First-principles data

| crystal | case | method | remark | result |
|---|---|---|---|---|
| cyclo[C(CHC)CH(O)CHCHCHCH]_ads → cyclo[C(CHC)CH(O)CHCCHCH]_ads + H_ads at the ruthenium (10-11) surface | - | optB88-vdW//rev-vdW-DF2 | not checked against measurements | reaction energy (each species adsorbed separately) 0.03 eV |
| *NH2 + *O → *NH + *OH on Mo(111) | - | RPBE//rev-vdW-DF2 | not checked against measurements | reaction energy (each species adsorbed separately) 0.37 eV |
| a-SiO2 (4.1 OH/nm²) | reaction O-H* + Hf(MeCp)2Me(OMe) → O-Hf(MeCp)2(OMe)* + CH4 (Hf(MeCp)2Me(OMe) = methoxo(methyl)bis(methylcyclopentadienyl)hafnium), surface cell area 1.45 nm² | optB88-vdW//r2SCAN+rVV10 | not checked against measurements; one patch of a glass that a learned potential made; the gaseous product is hardly bound there; the reference surface relaxed to a lower form; the slab has a lower form | reaction energy (from the separated reactants to the adsorbed products) -3.01 eV |
| cyclo[CH2CHCHCHCH2CHCHCH]_ad + O_ad → cyclo[CCHCH2CHCHCHCH2CH]_ad + OH_ad on the (111) surface of Rh | - | r2SCAN+rVV10//rev-vdW-DF2 | not checked against measurements; the slab's lower magnetic state isn't used | reaction energy (each species adsorbed separately) 0.31 eV |
| the reaction SiH2Cl2* → SiH2Cl* + Cl* on Si-terminated C54-TiSi2(111) precovered with 8.8 Si per nm² | 1.36 nm² cell | RPBE//rev-vdW-DF2 | not checked against measurements | reaction energy (each species adsorbed separately) -0.38 eV |